DFT results

Compound, Functional, Remark, Result
GeF2 (101)/MgTiO3 (0001) interface, r²SCAN+rVV10, -, work of separation 1.34 J/m²; shortest distance across 1.87 Å; interface dipole 1.39 eV
Au (111)/Pd3P2S8 (0001) interface, r²SCAN+rVV10, this method failed a lab check: work of separation, work of separation 0.169 J/m²
Pa-3 PdSb2(110) on Fm-3m UN2(110), r²SCAN+rVV10, this method failed a lab check: work of separation, work of separation 1.52 J/m²
Ta2N (0001)/Dy (0001) interface, r²SCAN+rVV10, -, work of separation 3.35 J/m²; shortest distance across 2.16 Å; contact potential 1.46 eV